{"compound": "gaseous Te(NH2)(OtBu)", "system": "name: amido(tert-butoxo)tellurium", "method": "binary-encounter-Bethe (BEB) theory on Hartree-Fock orbitals with an ωB97M-V threshold", "remark": "not checked against measurements", "8 eV total electron ionisation (EI) cross-section [Å²]": 0.000697, "10 eV total electron ionisation (EI) cross-section [Å²]": 0.663, "12 eV total electron ionisation (EI) cross-section [Å²]": 1.37, "15 eV total electron ionisation (EI) cross-section [Å²]": 3.07, "20 eV total electron ionisation (EI) cross-section [Å²]": 7.02, "30 eV total electron ionisation (EI) cross-section [Å²]": 13.0}
{"compound": "amorphous InGaZnO4", "system": "O atom (bonded to 1 In, 1 Ga and 1 Zn; 3.49 Å from the defect) at an O vacancy holding one H (charge -1; as H on metal; the missing O was bonded to 1 In, 2 Ga and 1 Zn; nearest metals Ga at 1.5 Å, Zn at 1.7 Å, In at 2.4 Å, Ga at 2.5 Å and Ga at 2.9 Å)", "method": "LAK on r2SCAN geometries", "remark": "such values missed their lab check; a learned potential made the glass; it may ionize in a larger cell; metals trap two of the electrons, and in HSE06 such forms are almost never as stable as charge +1", "¹⁷O NMR quadrupolar coupling parameter C_Q [MHz]": 5.07}
{"compound": "heterobilayer of WS2 stacked on polar α-In2Se3", "system": "√7×√7 on 2×2 cells, rotated by 19°, the polar layer strained to fit, the polar layer's dipole towards WS2, which lies on its fourfold side", "method": "HSE06 on r2SCAN+rVV10 geometries", "remark": "not checked against measurements", "ΔE_v (WS2 edge minus polar-layer edge) [eV]": -0.226, "E_VBM(WS2) − E_vac(below the polar layer) [eV]": -7.364, "E_CBM(WS2) − E_CBM(polar layer) [eV]": 0.573, "conduction band minimum of WS2 relative to the vacuum level below the polar layer [eV]": -5.136}
{"compound": "calcium-doped wurtzite ZnO (8.33% of cation sites)", "system": "(0001) film at -1% biaxial strain, one quasi-random Zn44Ca4O48 cell, uniform polarization reversal through the layered hexagonal structure", "method": "r2SCAN+rVV10", "remark": "not checked against measurements", "polarization switching barrier [meV per formula unit]": 272.2, "energy difference between the reversed and initial states at fixed dopant positions [meV per formula unit]": 0.1, "spontaneous polarisation along c, taken as half the switched charge [μC/cm²]": 85.5}
{"compound": "reaction TiCpCl3* + H* → TiCpCl2* + HCl* on Al-terminated γ-TiAl(110) precovered with 6.6 H per nm²", "system": "1.37 nm² cell", "method": "optB88-vdW//rev-vdW-DF2", "remark": "the same calculation in rev-vdW-DF2 missed its lab check on clean surfaces' barriers; the layer rearranges into a lower form than its reference; the layer has a lower arrangement that the search missed; the path's real top is probably higher; only an estimate, as no saddle converged", "barrier height from the separately adsorbed reactants [eV]": 1.59}
{"compound": "amorphous oxide of In and Ga in the atomic ratio 2:1", "system": "O atom (bonded to 3 In and 1 Ga; 2.85 Å from the defect) at an O vacancy holding two H (charge +2; as one H on metal and a hydroxyl; the missing O was bonded to 1 In and 2 Ga; nearest metals Ga at 1.8 Å, Ga at 2.0 Å, In at 2.6 Å, In at 3.3 Å and In at 3.3 Å)", "method": "DFT (r2SCAN)", "remark": "not checked against measurements; a learned potential made the glass; includes a lasting rearrangement of the glass; without the cell's charged background, about 0.2 eV higher per unit of positive charge; with the core hole its sign may differ", "O 1s XPS binding energy shift (initial-state approximation) referenced to the mean of all O sites in the defect-free film [eV]": 0.45, "initial-state O 1s core-level binding energy shift relative to the same atom in the defect-free structure [eV]": 0.20}
{"compound": "the reaction Rh(CH2CHCH2)(CO)2* → Rh(CH2CHCH2)(CO)* + CO* on Si-terminated MnP-type RhSi(011) (axes b < a < c) precovered with 20.2 Rh per nm²", "system": "1.58 nm² cell", "method": "r2SCAN+rVV10//rev-vdW-DF2", "remark": "the same calculation in rev-vdW-DF2 missed its lab check on clean surfaces' barriers; an adsorbed state may be short-lived; it may split as it lands; the surface itself rearranges", "barrier height from the adsorbed reactant to the transition state [eV]": 0.22}
{"compound": "CCCHCC* → CCHCC* + C* on the (101) facet of θ-CuAl2, Al/Cu-terminated", "method": "rev-vdW-DF2", "remark": "this method missed its lab check; the saddle has no imaginary mode on a rigid slab; the barrier may be too low, as DFT didn't follow the whole path", "barrier height from the adsorbed reactant to the transition state [eV]": 1.74}
{"compound": "amorphous In-Ga-Zn-O (In:Ga:Zn = 5:1:6)", "system": "O atom (bonded to 1 In, 1 Ga and 1 Zn at 1.82 to 2.16 Å), defect-free, quenched sample 6", "method": "HSE06 on r2SCAN geometries", "remark": "such values missed their lab check; a learned potential made the glass", "¹⁷O NMR quadrupolar coupling parameter C_Q [MHz]": 3.21}
{"compound": "diamond-cubic Ge", "space_group": "Fd-3m", "system": "Si on Ge's site next to interstitial H, at the measured lattice, charge 0, spin 1/2, about C3v symmetry, nucleus: H with 1 Si at 1.59 Å and 1 Ge at 1.74 Å, part of the defect, 1.74 Å from the atom with the most spin", "method": "PBEsol on HSE06 geometries", "remark": "this charge is never the stable one; probably depends on the cell's size", "isotropic hyperfine constant a of the ¹H nucleus [MHz]": -8.49, "¹H dipolar hyperfine coupling T (A∥ = a_iso + 2T) [MHz]": 4.62, "N↑ − N↓ in the atom's Voronoi cell [electrons]": 0.034}
{"compound": "a single Mn adatom on Ta(110) under 3% of biaxial compression", "method": "DFT (PBEsol)", "remark": "not checked against measurements", "E_a for hopping along the fast-diffusion direction [eV]": 0.337}
{"compound": "short-circuited Mo(110)/wurtzite Al0.67Sc0.33N(0001)/Mo(110) capacitor", "system": "8 cation planes thick, ordered alloy with zigzag chains of the rarer cation, bcc Mo strained to fit the film, abrupt single-domain model, with Ru in place of the metal of the electrode's first plane at its top interface, polarized toward the top interface", "method": "r2SCAN+rVV10", "remark": "not checked against measurements", "bulk ⟨Δz⟩ (mean out-of-plane polar cation–anion offset) [Å]": 0.50}